IrPd8Pt2 (C2/m) | DFT-r2SCAN | resistivity times mean free path along worst axis 9.55 ×10⁻¹⁶ Ω m² | spin polarisation of current 24 %
tetragonal Ti$_{8}$NiRh$_{3}$ (P4/mmm, #123) | DFT-r2SCAN | resistivity times mean free path along worst axis 37.5 ×10⁻¹⁶ Ω m²
Ba2Pd5Si4 (Cmce) | DFT-r2SCAN | resistivity times mean free path along worst axis 38.6 ×10⁻¹⁶ Ω m²
Hf3VC2As2 (P3m1) | DFT-r2SCAN | resistivity times mean free path along worst axis 53.0 ×10⁻¹⁶ Ω m²
orthorhombic LaIrAs$_{2}$ (Cmcm, #63) | DFT-r2SCAN | resistivity times mean free path along worst axis 48.7 ×10⁻¹⁶ Ω m²
rhombohedral AuSn$_{2}$Sb (R3m, #160) | r²SCAN+rVV10 | resistivity times mean free path along worst axis 14.6 ×10⁻¹⁶ Ω m²
CeTcIrSi2 (I-4m2) | DFT-r2SCAN | resistivity times mean free path along worst axis 25.4 ×10⁻¹⁶ Ω m² | spin polarisation of current -43 %
rhombohedral BaYS$_{2}$ (R3m, #160) | r²SCAN+rVV10 | resistivity times mean free path along worst axis 31.3 ×10⁻¹⁶ Ω m²
tetragonal Nb$_{2}$VRu (P4/mmm, #123) | DFT-r2SCAN | resistivity times mean free path along worst axis 11.3 ×10⁻¹⁶ Ω m²
orthorhombic TiCrB$_{3}$ (Cmcm, #63) | DFT-r2SCAN | resistivity times mean free path along worst axis 19.4 ×10⁻¹⁶ Ω m²
orthorhombic MgIrPt$_{2}$ (Cmmm, #65) | DFT-r2SCAN | resistivity times mean free path along worst axis 9.04 ×10⁻¹⁶ Ω m²
tetragonal Mg$_{2}$VNi$_{9}$ (P4/mmm, #123) | DFT-r2SCAN | resistivity times mean free path along worst axis 29.9 ×10⁻¹⁶ Ω m² | spin polarisation of current -3 %
tetragonal YPd$_{4}$In$_{8}$ (I4/mmm, #139) | DFT-r2SCAN | resistivity times mean free path along worst axis 19.7 ×10⁻¹⁶ Ω m²
orthorhombic PaNp$_{2}$S$_{6}$ (Immm, #71) | DFT-r2SCAN | resistivity times mean free path along worst axis 237 ×10⁻¹⁶ Ω m² | spin polarisation of current 100 %
orthorhombic Pd$_{3}$Au$_{2}$Bi (Cmmm, #65) | DFT-r2SCAN | resistivity times mean free path along worst axis 22.5 ×10⁻¹⁶ Ω m²
orthorhombic Mg$_{2}$Pd$_{2}$Al (Immm, #71) | DFT-r2SCAN | resistivity times mean free path along worst axis 18.7 ×10⁻¹⁶ Ω m²